Calculated properties

Crystal & Space group & Case & Functional & Remark & Specific surface energy [J/m²] \\
\hline
Ag$_{2}$CdSiO$_{4}$(110) surface & Pc & - & r²SCAN+rVV10 & - & 0.82 \\
Te$_{2}$S(111) surface & C2 & - & r²SCAN+rVV10 & - & 0.35 \\
Ga$_{5}$Al$_{3}$GeO$_{14}$(001) surface & C2/m & - & r2SCAN & - & 1.46 \\
W3Ru3C & Fd-3m & (111) surface & r2SCAN & - & 2.47 \\
Cu$_{2}$HgSiTe$_{3}$Se(110) surface & Cm & - & r²SCAN+rVV10 & - & 0.49 \\
AgSe(100) surface & Cmcm & - & r2SCAN & - & 0.23 \\
Th$_{5}$Pt$_{2}$In$_{4}$(100) surface & Pbam & - & r2SCAN & - & 1.16 \\
Cu$_{4}$CdZnGe$_{2}$O$_{8}$(001) surface & P1 & - & r2SCAN & - & 0.70 \\
AgMg$_{6}$AlSn$_{8}$(BO$_{3}$)$_{16}$(10-14) surface & R-3 & - & r2SCAN & - & 0.98 \\
Sr7O(AsO4)4 & R-3m & (11-26) surface & r2SCAN & perhaps lowered by a distortion & 0.67 \\
Na$_{7}$O$_{3}$(OH) & R3m & (11-20)-oriented surface & r2SCAN & - & 0.87 \\
Ni$_{3}$Cr$_{4}$O$_{9}$(111) surface & C2/c & - & r2SCAN & may be polar & 1.69 \\
rhodium monosilicide(10-11) surface & P6$_{3}$/mmc & a different cut & r2SCAN & perhaps lowered by a distortion & 1.53 \\
BSBr(210) surface & Pca2$_{1}$ & - & r²SCAN+rVV10 & - & 0.24 \\
La2W3O12 & C2/c & (010) surface & r2SCAN & - & 0.49 \\
Mg$_{2}$HfSn$_{3}$I$_{14}$(001) surface & P1 & - & r2SCAN & may be polar & 0.11 \\